Calculated properties

r²SCAN+rVV10 run on monoclinic HfO₂ (-111) surface after fluorination (18.3 × 10¹⁴ F atoms/cm²), surface Hf atom (bonded to 4 F and 4 O; 2.2 Å below the adsorbate-free surface's top heavy atom) beside intact adsorbed ZnEt2, coverage 0.76 × 10¹⁴ cm⁻² (remark: the surface is metastable, as it has a lower form; a bond of the surface opens) finished: minimum Hf–F bond length = 1.89 Å, longest Hf–F bond length = 2.24 Å, minimum Hf–O bond length = 2.10 Å, longest Hf–O bond length = 2.38 Å